Calculated properties

compound	symmetry	system	method	remark	result
zincblende indium phosphide	F-43m	In-site W, charge state +1, 2 unpaired electrons, free-carrier scattering neglected, defect concentration 1 × 10²⁰ cm⁻³	r2SCAN + T-matrix and Boltzmann transport	this method missed its lab check on dopants that give free carriers; the defect's scattering is probably a little low; leaves out scattering by the defect's spin or reorientation	decrease in the lattice contribution to the thermal conductivity at 300 K 46 %; thermal resistivity increment ΔW (300 K) 13 m K/kW
amorphous multicomponent oxide with In, Ga and Zn cations in a mole ratio of 10:1:1	-	O atom (bonded to 3 In; to 3 In and 1 Zn without the defect; 3.49 Å from the defect) at interstitial H (charge -1; as H on metal; nearest metals In at 1.8 Å, In at 1.8 Å, In at 3.2 Å, In at 3.3 Å and In at 3.5 Å)	r2SCAN	such values missed their lab check; a learned potential made the glass; usually not the lowest form at this charge; includes a lasting rearrangement of the glass	¹⁷O QCC (C_Q) 2.61 MHz; EFG asymmetry parameter η 0.41
the reaction Ta(CH3O)3* → Ta(CH3O)2* + CH3O* on Al-terminated Al3Ta(110)	-	-	rev-vdW-DF2	-	Ta-O separation at the saddle point for the dissociating bond 3.14 Å; rigid-slab imaginary frequency at the first-order saddle point, given as a positive number 144 1/cm; total net Bader charge of the adsorbed species in the TS geometry -2.00 e; ΔE_ZPE‡ for the forward reaction -0.04 eV
amorphous HfO2 with 6.7 OH per nm²	-	surface Hf atom (bonded to 6 O, and to N of the adsorbate; 3.0 Å below the adsorbate-free surface's top heavy atom) beside reacted Hf(NMe2)4 (turned into C8H25HfN4 (with H from the slab, on Hf and O)), coverage 0.84 per nm²	PBEsol ΔSCF on r2SCAN+rVV10 geometries	its lab check passed, but had no case like this; one small patch, and a learned potential made the glass; other products may be lower; less sure for a transition metal in a compound	ΔBE(Hf 4f7/2) vs. the substrate peak 0.42 eV
gas-phase reaction Ru(chd)(CO)2 + Si(OH)(CH3)(OSiH3)2 → RuH(OSi(CH3)(OSiH3)2)(chd)(CO)2	-	second reactant: a molecular model of a silanol beside a methyl; surface modeled: a low-k organosilicate; chd: 1,3-cyclohexadiene	ωB97X-D3(BJ)	-	entropy of activation at 298 K with respect to the free reactants (singlet channel, 1 bar standard state) -220.5 J/(mol K); vibrational zero-point component of Δ‡H on the singlet PES referenced to the separated reactants -5.7 kJ mol⁻¹
clean (100)-oriented TiN surface	-	reaction Hf(NEtMe)4 → C12H31HfN4* + H* (by C-H scission, on the surface's metal atoms; Hf(NEtMe)4 = tetrakis(ethylmethylamido)hafnium), A = 1.16 nm² per cell	RPBE//r2SCAN+rVV10	not checked against measurements	reaction energy to the adsorbed products, relative to the separated reactants 2.22 eV
amorphous multicomponent oxide with In, Ga and Zn cations in a mole ratio of 2:1:1	-	O atom (bonded to 1 In, 1 Ga and 1 Zn; 3.01 Å from the defect) at an O vacancy holding one H (charge -1; as H on metal; the missing O was bonded to 1 In, 1 Ga and 1 Zn; nearest metals Zn at 1.9 Å, In at 2.2 Å, Ga at 2.4 Å, Ga at 3.0 Å and Ga at 3.4 Å)	r2SCAN	such values missed their lab check; a learned potential made the glass; metals trap two of the electrons, and in HSE06 such forms are almost never as stable as charge +1; includes a lasting rearrangement of the glass	¹⁷O QCC (C_Q) 4.01 MHz; EFG asymmetry parameter η 0.20
gas-phase ion-pair formation e⁻ + Si(tBu)Cl3 → SiCl3⁻ + tBu⁺ + e⁻	-	-	r2SCAN-D4//ωB97X-D3(BJ)	not checked against measurements	thermodynamic threshold energy at 0 K 7.32 eV